amorphous InGaZnO4 (cooled at 270 K/ps), Ga atom (bonded to 4 O and 1 H; to 4 O without the defect; 1.75 Å from the defect) at an O vacancy holding one H (charge +1; as H on metal; the missing O was bonded to 1 In and 2 Ga; nearest metals Ga at 1.8 Å, Ga at 2.0 Å, In at 2.5 Å, In at 3.2 Å and Zn at 3.2 Å)
functional: r²SCAN
remark: such values missed their lab check; a learned potential made the glass; includes a lasting rearrangement of the glass
nuclear quadrupole coupling constant C_Q of ⁷¹Ga: -32.2 MHz
η_Q: 0.53

amorphous SiO2 with 4.1 OH per nm², carrying the product of O-H* + Mo(PhEt)2 → O-Mo(PhEt)(PhEt·H)*, H2 adsorbed, 1.45 nm² supercell
functional: transition-state theory on r²SCAN+rVV10
remark: not checked against measurements; one patch of a glass that a learned potential made; the precursor's own reaction is doubtful; the slab has a lower form
log10 A (s⁻¹), molecular desorption, 250 °C: 12.8
log10 k_des (k_des in s⁻¹) for desorption of the intact molecule at 250 °C: 13.0
log10 k_des (k_des in s⁻¹) for desorption of the intact molecule at 350 °C: 12.9
log10 k_des (k_des in s⁻¹) for desorption of the intact molecule at 450 °C: 12.9